DFT results

[hybrid DFT (HSE06)] monoclinic InGaZnO4 (indium gallium zinc oxide) in P2/m, substitutional Os on the Ga site (Os_Ga), Ga and Zn ordered in rows, charge +3, spin 1, about Cs symmetry, nucleus: O with 1 Ga at 1.93 Å, 1 Os at 2.06 Å and 2 Zn at 2.10 Å, 2.06 Å from the atom with the most spin: principal ¹⁷O hyperfine value (smallest in size) = 0.09 MHz, principal ¹⁷O hyperfine value (middle in size) = 2.45 MHz, principal ¹⁷O hyperfine value (largest in size) = 6.64 MHz, core-polarization part of the isotropic ¹⁷O hyperfine coupling = 0.77 MHz
[hybrid DFT (HSE06)] β-gallia in C2/m, substitutional Cr on the Ga site (Cr_Ga), charge +1, spin 1, on the Ga site with 6 O at a mean 2.00 Å, about Cs symmetry, nucleus: O with 1 Cr at 1.85 Å and 2 Ga at 1.89 Å, 1.85 Å from the atom with the most spin: principal ¹⁷O hyperfine value (smallest in size) = -0.43 MHz, principal ¹⁷O hyperfine value (middle in size) = 4.88 MHz, principal ¹⁷O hyperfine value (largest in size) = 17.5 MHz, core-polarization part of the isotropic ¹⁷O hyperfine coupling = -4.51 MHz
[hybrid DFT (HSE06)] low quartz (silicon(IV) oxide), As–C complex (As_Si–C_Si), charge 0, spin 1/2, about C1 symmetry, nucleus: O with 1 C at 1.39 Å and 1 Si at 1.66 Å, 3.94 Å from the atom with the most spin (remark: this charge is never the stable one): principal ¹⁷O hyperfine value (smallest in size) = 2.62 MHz, principal ¹⁷O hyperfine value (middle in size) = 2.73 MHz, principal ¹⁷O hyperfine value (largest in size) = -16.8 MHz, core-polarization part of the isotropic ¹⁷O hyperfine coupling = 5.31 MHz
[hybrid DFT (HSE06)] alpha-aluminium oxide, F–H complex (F_O–H_i), charge -1, spin 1/2, about C1 symmetry, nucleus: O with 4 Al at 1.79 to 2.06 Å, 1.88 Å from the atom with the most spin (remark: this charge is never the stable one): principal ¹⁷O hyperfine value (smallest in size) = -181 MHz, principal ¹⁷O hyperfine value (middle in size) = -182 MHz, principal ¹⁷O hyperfine value (largest in size) = -219 MHz, core-polarization part of the isotropic ¹⁷O hyperfine coupling = 6.79 MHz
[hybrid DFT (HSE06)] zircon-type hafnium(IV) silicate, vacancy–vacancy complex (Vac_O–Vac_O), charge -3, spin 1/2, about C1 symmetry, nucleus: O with 1 Si at 1.62 Å and 2 Hf at 2.09 to 2.26 Å, 2.26 Å from the atom with the most spin: principal ¹⁷O hyperfine value (smallest in size) = -3.32 MHz, principal ¹⁷O hyperfine value (middle in size) = -3.71 MHz, principal ¹⁷O hyperfine value (largest in size) = -16.4 MHz, core-polarization part of the isotropic ¹⁷O hyperfine coupling = 2.82 MHz
[hybrid DFT (HSE06)] baddeleyite-type hafnium dioxide, N interstitial (N_i), charge +2, spin 1/2, about C1 symmetry, nucleus: O with 1 N at 1.36 Å and 3 Hf at 2.24 to 2.42 Å, 1.36 Å from the atom with the most spin: principal ¹⁷O hyperfine value (smallest in size) = 6.28 MHz, principal ¹⁷O hyperfine value (middle in size) = 8.73 MHz, principal ¹⁷O hyperfine value (largest in size) = -58.1 MHz, core-polarization part of the isotropic ¹⁷O hyperfine coupling = 15.5 MHz
[hybrid DFT (HSE06)] rutile titanium(IV) oxide in P42/mnm, substitutional Cu on the Ti site (Cu_Ti), charge -2, spin 1/2, about C2h symmetry, nucleus: O with 2 Ti at 1.85 to 1.94 Å and 1 Cu at 1.97 Å, 1.97 Å from the atom with the most spin, mean of 2 alike: principal ¹⁷O hyperfine value (smallest in size) = -30.1 MHz, principal ¹⁷O hyperfine value (middle in size) = -30.7 MHz, principal ¹⁷O hyperfine value (largest in size) = -63.0 MHz, core-polarization part of the isotropic ¹⁷O hyperfine coupling = 8.50 MHz
[hybrid DFT (HSE06)] sinoite (disilicon dinitride oxide), B–vacancy complex (B_Si–Vac_N), charge -1, spin 1/2, about C1 symmetry, nucleus: O with 1 B at 1.42 Å and 1 Si at 1.62 Å, 1.42 Å from the atom with the most spin (remark: this charge is never the stable one): principal ¹⁷O hyperfine value (smallest in size) = -51.1 MHz, principal ¹⁷O hyperfine value (middle in size) = -51.5 MHz, principal ¹⁷O hyperfine value (largest in size) = -63.8 MHz, core-polarization part of the isotropic ¹⁷O hyperfine coupling = 2.02 MHz
[hybrid DFT (HSE06)] rutile germanium oxide, N–H complex (N_O–H_i), charge +1, spin 1/2, about Cs symmetry, nucleus: O with 3 Ge at 1.88 to 1.91 Å, 2.69 Å from the atom with the most spin, mean of 2 alike: principal ¹⁷O hyperfine value (smallest in size) = 0.58 MHz, principal ¹⁷O hyperfine value (middle in size) = 0.92 MHz, principal ¹⁷O hyperfine value (largest in size) = -6.43 MHz, core-polarization part of the isotropic ¹⁷O hyperfine coupling = 1.54 MHz
[hybrid DFT (HSE06)] bixbyite In2O3 in Ia-3, vacancy of In, charge 0, spin 1/2, on the In site with 6 O at a mean 2.19 Å, about C2 symmetry, nucleus: O with 1 O at 1.31 Å and 1 In at 2.47 Å, with the most spin, mean of 2 alike: principal ¹⁷O hyperfine value (smallest in size) = 32.5 MHz, principal ¹⁷O hyperfine value (middle in size) = 37.8 MHz, principal ¹⁷O hyperfine value (largest in size) = -217 MHz, core-polarization part of the isotropic ¹⁷O hyperfine coupling = 70.1 MHz
[hybrid DFT (HSE06)] beta-Si3N4 in P63/m, O on N's site next to P on Si's site, charge +1, spin 1/2, on the N site with 3 Si at a mean 1.73 Å, about Cs symmetry, nucleus: O with 2 Si at 1.65 Å, part of the defect, 3.04 Å from the atom with the most spin (remark: this charge is never the stable one): principal ¹⁷O hyperfine value (smallest in size) = 0.28 MHz, principal ¹⁷O hyperfine value (middle in size) = 0.67 MHz, principal ¹⁷O hyperfine value (largest in size) = 0.70 MHz, core-polarization part of the isotropic ¹⁷O hyperfine coupling = -0.04 MHz
[hybrid DFT (HSE06)] rutile SnO2 in P42/mnm, Mg on Sn's site, charge -1, spin 1/2, about Cs symmetry, nucleus: O with 2 Sn at 2.14 to 2.17 Å and 1 Mg at 2.20 Å, with the most spin: principal ¹⁷O hyperfine value (smallest in size) = 79.6 MHz, principal ¹⁷O hyperfine value (middle in size) = 82.7 MHz, principal ¹⁷O hyperfine value (largest in size) = -314 MHz, core-polarization part of the isotropic ¹⁷O hyperfine coupling = 113 MHz
[hybrid DFT (HSE06)] cubic yttrium(III) oxide in Ia-3, O vacancy defect (Vac_O), charge +1, spin 1/2, about C1 symmetry, nucleus: O with 4 Y at 2.24 to 2.34 Å, 4.54 Å from the atom with the most spin: principal ¹⁷O hyperfine value (smallest in size) = -5.80 MHz, principal ¹⁷O hyperfine value (middle in size) = -5.94 MHz, principal ¹⁷O hyperfine value (largest in size) = -12.5 MHz, core-polarization part of the isotropic ¹⁷O hyperfine coupling = 1.45 MHz
[hybrid DFT (HSE06)] monoclinic HfZrO4 (hafnium zirconate) in Pc, N interstitial (N_i), polar orthorhombic phase, Hf and Zr in alternate (001) planes, charge +2, spin 1/2, about C1 symmetry, nucleus: O with 1 N at 1.31 Å, 2 Hf at 2.17 to 2.29 Å and 1 Zr at 2.74 Å, 1.31 Å from the atom with the most spin: principal ¹⁷O hyperfine value (smallest in size) = 16.8 MHz, principal ¹⁷O hyperfine value (middle in size) = 19.0 MHz, principal ¹⁷O hyperfine value (largest in size) = -89.7 MHz, core-polarization part of the isotropic ¹⁷O hyperfine coupling = 27.7 MHz
[hybrid DFT (HSE06)] monoclinic zirconium oxide in P21/c, substitutional Fe on the Zr site (Fe_Zr), charge +2, spin 3, about C1 symmetry, nucleus: O with 1 Fe at 2.21 Å and 2 Zr at 2.25 to 2.30 Å, 2.21 Å from the atom with the most spin: principal ¹⁷O hyperfine value (smallest in size) = 1.19 MHz, principal ¹⁷O hyperfine value (middle in size) = 6.55 MHz, principal ¹⁷O hyperfine value (largest in size) = -56.5 MHz, core-polarization part of the isotropic ¹⁷O hyperfine coupling = 20.5 MHz
[hybrid DFT (HSE06)] MgO (magnesium monoxide), substitutional P on the O site (P_O), charge +1, spin 1, about D3d symmetry, nucleus: O with 6 Mg at 2.09 to 2.12 Å, 3.04 Å from the atom with the most spin, mean of 6 alike: principal ¹⁷O hyperfine value (smallest in size) = 0.00 MHz, principal ¹⁷O hyperfine value (middle in size) = 0.14 MHz, principal ¹⁷O hyperfine value (largest in size) = -4.60 MHz, core-polarization part of the isotropic ¹⁷O hyperfine coupling = 1.11 MHz
[hybrid DFT (HSE06)] ZnO (zinc monoxide), Sn–vacancy complex (Sn_Zn–Vac_Zn), charge +2, spin 1, about Cs symmetry, nucleus: O with 4 Zn at 1.95 to 1.99 Å, 3.0 Å from the atom with the most spin, mean of 2 alike: principal ¹⁷O hyperfine value (smallest in size) = 0.84 MHz, principal ¹⁷O hyperfine value (middle in size) = 0.88 MHz, principal ¹⁷O hyperfine value (largest in size) = -8.95 MHz, core-polarization part of the isotropic ¹⁷O hyperfine coupling = 2.73 MHz
[hybrid DFT (HSE06)] 4H-carborundum, O–P complex (O_C–P_Si), 4H polytype, charge +2, spin 1/2, on the hexagonal site of C and the quasi-cubic site of Si, about Cs symmetry, nucleus: O with 3 Si at 1.84 Å, part of the defect, 2.62 Å from the atom with the most spin: principal ¹⁷O hyperfine value (smallest in size) = -83.1 MHz, principal ¹⁷O hyperfine value (middle in size) = -83.1 MHz, principal ¹⁷O hyperfine value (largest in size) = -113 MHz, core-polarization part of the isotropic ¹⁷O hyperfine coupling = 6.78 MHz